DFT results

When interstitial H in amorphous Ga2O3 (mean over samples) is calculated with HSE (remark: a learned potential made the glass; not checked against measurements; the RPA puts such levels lower in energy), the depth of the (+1/-1) level below the conduction band edge with each charge state at its most stable site and only the hydride counted at -1 is -0.16 eV and the depth of the thermodynamic transition level ε(+1/-1) below the CBM, using the most stable site for each charge is 0.00 eV.